AsBaISr (No. 160), +1.6% biaxial strain in the (11-20) plane
functional: DFT (LDA)
calculated minimum direct band gap: 1.085 eV

AgCuIn<sub>2</sub>Te<sub>4</sub> (No. 82), at 1 GPa
functional: DFT (PBEsol)
lowest zone-centre optic mode frequency (negative when imaginary): 36.84 cm⁻¹

NaLi3Sr2Se4 (Cm)
functional: DFT (r2SCAN)
ε<sub>∞</sub> (isotropic average): 4.255
static refractive index n(0) averaged over directions: 2.063

MgNa<sub>2</sub>S<sub>4</sub>Zr (No. 10)
functional: r2SCAN+D3(BJ)
CBM effective mass: 0.59 m₀

Sr3Zn (P4/mmm)
functional: DFT (PBEsol)
room-temperature resistivity: 27.4 μΩ·cm

As<sub>4</sub>BeSn<sub>2</sub>Zn (No. 121)
functional: ωB97X
volume: 23.8 Å³ per atom

tetragonal IrV, +1% biaxial strain in the (100) plane, other dimensions held
functional: DFT (PBEsol)
density of states within about 0.2 eV of the Fermi energy: 1.107 states/eV per atom
mean Fermi velocity ⟨v<sub>F</sub>⟩: 4.434 10⁵ m/s
strain energy: 5.956 meV/atom
mean in-plane normal stress in the tension-positive convention: 6.835 GPa

AsMgO<sub>3</sub> (No. 148)
functional: TASK
hole effective mass m<sub>h</sub>* harmonically averaged over directions: 2.166 m₀

MgPbS<sub>4</sub>SnZn (No. 10), +2.4% uniaxial strain along [010], other dimensions held
functional: CHGNet 0.3.0 (machine-learned potential)
remark: without LO-TO splitting
highest Γ-point phonon frequency: 271 cm⁻¹

ZrHf2Ru3 (P4/mmm)
functional: DFT (r2SCAN)
room-temperature resistivity: 6.2 μΩ·cm

cubic gallium(III) antimonide
functional: AFQMC
volume: 28.1 Å³ per atom

NaSbSe2 (R-3m), -1.5% biaxial strain in the (11-20) plane
functional: PBEsol+D3(BJ)
volume: 24.1 Å³ per atom

CuGa<sub>2</sub>SnSr (No. 44)
functional: DFT (PBEsol)
lowest zone-centre optic mode frequency (negative when imaginary): 57.48 cm⁻¹
electron-phonon coupling constant λ: 0.483
average distance an electron travels between collisions at 300 K: 8.239 nm

C2SiGe3 (Cm)
functional: PET-OMAD-S (machine-learned potential)
lowest zone-centre optic mode frequency (negative when imaginary): 115.8 cm⁻¹

Ru<sub>3</sub>Ta (No. 139), on the lattice of WRu3
functional: DFT (r2SCAN)
density of states within about 0.2 eV of the Fermi energy: 0.936 states/eV per atom
mean Fermi velocity ⟨v<sub>F</sub>⟩: 4.882 10⁵ m/s
polarization-averaged intraband plasma energy: 7.175 eV
free-carrier plasma energy in the ab plane: 7.173 eV
free-carrier plasma energy in the c direction: 7.181 eV
bulk resistivity × MFP, directional mean: 5.694 10⁻¹⁶ Ω m²

NbPt<sub>2</sub>S<sub>3</sub>Se<sub>3</sub> (No. 8)
functional: optB88-vdW
density of states within about 0.2 eV of the Fermi energy: 0.356 states/eV per atom